[r2SCAN] CaAgIrF₆ (No. 163): iridium electric field gradient (Vzz) = -4.25 ×10²¹ V/m², iridium electric field gradient (EFG) asymmetry parameter = 0.00, magnitude of the Ir quadrupole coupling constant = 83.9 MHz, max. NQR freq. (Ir) = 42.0 MHz
[GW (G0W0@r²SCAN)] LaYO3 (Imma): calculated direct gap Eg^dir = 5.65 eV, calculated band gap in the presence of spin-orbit coupling = 5.65 eV, calculated minimum direct band gap with spin-orbit coupling = 5.65 eV
[r2SCAN] Pd₈Au₂As (No. 123), 197Au Mössbauer parameters: electric quadrupole splitting at the gold nucleus = 0.12 mm/s
[r²SCAN+rVV10] osmium trioxide difluoride (OsO₃F₂) (No. 14), 189Os Mössbauer parameters: e²qQ for Os = -26.51 mm/s, osmium electric field gradient (Vzz) = -37.2 ×10²¹ V/m², osmium electric field gradient (EFG) asymmetry parameter = 0.38
[r2SCAN] Mg5HfIr6 (Cmmm): hafnium electric field gradient (Vzz) = -1.12 ×10²¹ V/m², hafnium electric field gradient (EFG) asymmetry parameter = 0.25, magnitude of the Hf quadrupole coupling constant = 91.3 MHz, max. NQR freq. (Hf) = 19.4 MHz
[r2SCAN] stannite CuZn₂GaS₄, point defect V_Zn (q = 0), Zn-rich (remark: ends as Cu on Zn's site beside a vacancy of Cu): formation energy = 2.4 eV
[HSE06 with spin–orbit coupling] Ba₃Bi₂O₈ (No. 166), valence-band holes: thermoelectric power (TEP) at 300 K with doping of 1e+18 per cubic centimetre = 558 uV/K, thermoelectric power (TEP) at 300 K with doping of 1e+19 per cubic centimetre = 362 uV/K, thermoelectric power (TEP) at 300 K with doping of 1e+20 per cubic centimetre = 185 uV/K, thermoelectric power (TEP) at 300 K with doping of 1e+21 per cubic centimetre = 88 uV/K
[r2SCAN] La2Pd4AuAs3 (P-4m2): magnitude of the Au quadrupole coupling constant = 174 MHz, max. NQR freq. (Au) = 87.1 MHz
[r²SCAN+rVV10] Au2Bi2Sb (R-3m), 197Au Mössbauer spectrum: electric quadrupole splitting at the gold nucleus = 0.45 mm/s, gold electric field gradient (Vzz) = 4.26 ×10²¹ V/m², gold electric field gradient (EFG) asymmetry parameter = 0.00
[r2SCAN] Ti₄AuSi₄ (No. 12): gold electric field gradient (Vzz) = 5.82 ×10²¹ V/m², gold electric field gradient (EFG) asymmetry parameter = 0.90, magnitude of the Au quadrupole coupling constant = 76.9 MHz, max. NQR freq. (Au) = 43.3 MHz
[r²SCAN with spin–orbit coupling] ZrCo₈Zn₃ (No. 156): Zr orbital magnetic moment (spin quantization axis along c) = -0.019 Bohr magnetons, orbital magnetic moment of zirconium with spins along the a axis = -0.017 Bohr magnetons
[r²SCAN+rVV10] BaN (No. 12): square root of the per-axis mean-square displacement (MSD) of Ba at 0 K = 0.040 Å, square root of the per-axis mean-square displacement (MSD) of N at 0 K = 0.071 Å
[r2SCAN] 4H-SiC (P63mc), Al on Si's site next to B on C's site: minimum energy found with respect to the nearest pair for charge -2 and defect–defect distance 3.15 Å = -0.66 eV, minimum energy found with respect to the nearest pair for charge -2 and defect–defect distance 3.61 Å = -0.67 eV, minimum energy found with respect to the nearest pair for charge -2 and defect–defect distance 4.4 Å = -0.68 eV
[r²SCAN with spin–orbit coupling] LaFe2C2 (Fddd): m_orb(Fe) for M ∥ b = 0.020 Bohr magnetons, Fe orbital magnetic moment (spin quantization axis along c) = 0.029 Bohr magnetons
[r²SCAN+rVV10] BGGSe (BaGa₂GeSe₆) (No. 1): r.m.s. amplitude of vibration of germanium parallel to the a axis at 298 K = 0.099 Å, √⟨u_b²⟩ of Ge at 298 K = 0.104 Å, rms displacement of Ge along c at 298 K = 0.109 Å, r.m.s. amplitude of vibration of selenium parallel to the a axis at 298 K = 0.117 Å, √⟨u_b²⟩ of Se at 298 K = 0.114 Å, rms displacement of Se along c at 298 K = 0.115 Å
[r2SCAN] NbMoB₃ (No. 63): lowest unscreened intraband plasma energy over electric-field directions = 3.63 eV, lowest plasmon energy ħω_pl = 23.72 eV
[r²SCAN with spin–orbit coupling] Co3Ir2 (R-3m): MCA constant = 3.47 MJ/m³, magnetocrystalline anisotropy energy = 0.45 meV per magnetic atom, μ₀H_a = 6.6 T, magnetic hardness parameter κ = 1.58, theoretical maximum energy product = 347 kJ/m³
[r²SCAN with spin–orbit coupling] TiCoNiPt (No. 47): Ti orbital magnetic moment (spin quantization axis along c) = -0.013 Bohr magnetons, Ni orbital magnetic moment (spin quantization axis along c) = -0.004 Bohr magnetons, m_orb(Co) for M ∥ b = 0.025 Bohr magnetons
[r2SCAN] SrCa₂IrO₆ (No. 14), 193Ir Mössbauer parameters: electric quadrupole splitting at the iridium nucleus = -1.11 mm/s, iridium electric field gradient (Vzz) = -6.87 ×10²¹ V/m², iridium electric field gradient (EFG) asymmetry parameter = 0.56
[r²SCAN shifted to the HSE06 gap] LaO(O2) (Cmcm): absorption threshold for vertical transitions at α = 10 μm⁻¹ = 2.15 eV, absorption coefficient at 589 nm from direct transitions = 9.6 per μm, ideal solar cell efficiency for a 0.5 μm thick absorber with direct absorption only = 23.1 %
[r²SCAN+rVV10] vanadium trifluoride oxide (VOF₃) (No. 14): r.m.s. amplitude of vibration of fluorine parallel to the a axis at 298 K = 0.117 Å, √⟨u_b²⟩ of F at 298 K = 0.121 Å, rms displacement of F along c at 298 K = 0.120 Å
[r2SCAN] SrAuIn (P-6m2), 197Au Mössbauer spectrum: electric quadrupole splitting at the gold nucleus = 3.84 mm/s, gold electric field gradient (Vzz) = 36.2 ×10²¹ V/m², gold electric field gradient (EFG) asymmetry parameter = 0.00
[r²SCAN with spin–orbit coupling] MoMnCo6 (Pmm2): m_orb(Mo) for M ∥ b = -0.005 Bohr magnetons, m_orb(Mn) for M ∥ b = 0.022 Bohr magnetons, orbital magnetic moment of molybdenum with spins along the a axis = -0.007 Bohr magnetons, orbital magnetic moment of manganese with spins along the a axis = 0.018 Bohr magnetons
[r²SCAN+rVV10] Cu₂InGaTe₂Se₂ (No. 5): r.m.s. amplitude of vibration of copper parallel to the a axis at 298 K = 0.139 Å, √⟨u_b²⟩ of Cu at 298 K = 0.129 Å, rms displacement of Cu along c at 298 K = 0.133 Å, r.m.s. amplitude of vibration of indium parallel to the a axis at 298 K = 0.112 Å, √⟨u_b²⟩ of In at 298 K = 0.113 Å, rms displacement of In along c at 298 K = 0.115 Å
[r²SCAN with HSE06 band edges] trilithium niobate (Li₃NbO₄) (No. 13), point defect V_Nb, in the growth that favours it most: midgap formation energy = 4.04 eV
[r2SCAN] Ba₂Sc₂(B₂O₅)(BO₃)₂ (No. 15), at 300 K: κ_lat = 1.7 W/mK, kL (no isotope scattering) = 1.8 W/mK, lattice contribution to the thermal conductivity with 100 nm grains = 1.5 W/mK, lattice heat diffusivity = 0.79 mm²/s, anharmonic linewidth/frequency (heat-capacity-weighted, %) = 2.9
[r2SCAN] Sr₂LuOsO₆ (No. 14), 189Os Mössbauer parameters: e²qQ for Os = 0.68 mm/s, osmium electric field gradient (Vzz) = 0.95 ×10²¹ V/m², osmium electric field gradient (EFG) asymmetry parameter = 0.77
[r2SCAN] Y3Pt2AuZn3 (P-62m): magnitude of the Au quadrupole coupling constant = 78.5 MHz, max. NQR freq. (Au) = 39.2 MHz
[r²SCAN with spin–orbit coupling] hcp palladium: MCA constant = -3.80 MJ/m³, magnetocrystalline anisotropy energy = -0.36 meV per magnetic atom
[r2SCAN] CoZr₆Cl₁₅ (No. 229), at 600 K: phonon frequency at which cumulative κ_lat reaches 50% of the total = 28 cm-1, phonon frequency at which cumulative κ_lat reaches 90% of the total = 160 cm-1
[r²SCAN with spin–orbit coupling] Y₂Fe₁₅Co₂ (No. 166): MCA constant = -0.11 MJ/m³, magnetocrystalline anisotropy energy = -0.011 meV per magnetic atom
[r2SCAN] Ti₄CrSb₂ (No. 140): Curie-Weiss temperature θCW = 86 K